Task: estimate the PBEsol+D3 result for a neutral H interstitial in BaBr2 (space group P31m) (supercell of 27 atoms).
Answer: net spin magnetization integrated over the cell 1 Bohr magnetons and highest spin moment of any atom 0.179 Bohr magnetons

Q: What does r²SCAN+rVV10 give for Hf4FeGa (space group P4/mcc)?
A: The near-Fermi-level density of states (DOS, window half-width ≈ 0.4 eV) is 0.944 states/eV per atom.

Task: estimate the HISS result for Bi at the Sb position in SrCu2AsSb (space group P4/nmm) (1 of 8 replaced).
Answer: near-Fermi-level density of states (DOS, window half-width ≈ 0.4 eV) 0.268 states/eV per atom

Q: What does r²SCAN+SOC give for a (10-10)-oriented Mg3La3Au2In surface (space group P-62m) (13.1 Å thin film)?
A: The near-Fermi-level density of states (DOS, window half-width ≈ 0.2 eV) is 0.725 states/eV per atom.

Task: estimate the HSE06 result for CdIn2S2Se2 (space group C2).
Answer: computed widest gap in the density of states around EF 2.144 eV and computed E_gap (HOMO-LUMO) 2.144 eV
Experimentally, CdIn2S2Se2 (phase not stated) has a band gap of 1.95 eV (298 K).

Q: What does BEEF-vdW give for Sc substituting for Ca (9-fold site) in Ca3Ni2Ga3 (space group P21/m) (1 in 12)?
A: The near-Fermi-level density of states (DOS, window half-width ≈ 0.4 eV) is 0.665 states/eV per atom.

Q: What does EAM (force field) give for Pt4Ag (space group I4/m)?
A: The incompressibility is 267 GPa.

Task: estimate the WC result for a (100)-oriented TiCu2 surface (space group Cmcm) (15.7 Å thin film) (remark: doubtful: it includes the strain energy of another functional's geometry).
Answer: surface energy 2.65 J/m2

Q: What does vdW-DF2 give for neutral interstitial F in PbFCl-type BaFI (supercell of 24 atoms)?
A: The computed widest gap in the density of states around EF is 3.712 eV and the computed E_gap (HOMO-LUMO) is 0.000 eV.

Task: estimate the PBEsol+SOC result for a (001)-oriented LaCrS3 surface (space group Pnma) (6.5 Å thin film).
Answer: computed VBM–CBM gap 0.71 eV

Q: What does PBEsol give for La8Sb3As2S3 (space group C2/m)?
A: The formation energy per atom is -1.65 eV atom⁻¹.

Task: estimate the GAM result for S substituting for Se in MgCdSe2 (space group P-4m2) (1 in 16).
Answer: computed widest gap in the density of states around EF 1.417 eV and computed E_gap (HOMO-LUMO) 1.417 eV

Q: What does r2SCAN give for Zn at the Sn position (site 3 of 3) in MgLa2Pt3Sn4 (space group C222) (1 of 12 replaced) (remark: doubtful)?
A: The substitution energy E_sub is 0.75 eV.

Task: estimate the PET-OMat-S (machine-learned potential) result for TiRhZn (space group Cmcm).
Answer: incompressibility 151 GPa

Q: What does BEEF-vdW give for Y2IrIn (space group P4/mmm) (remark: doubtful: it includes the strain energy of another functional's geometry)?
A: The formation energy per atom is -0.68 eV atom⁻¹.

Task: estimate the HISS result for a (100)-oriented CaZn3Ga surface (space group I4mm) (4.2 Å thin film).
Answer: computed VBM–CBM gap 0.00 eV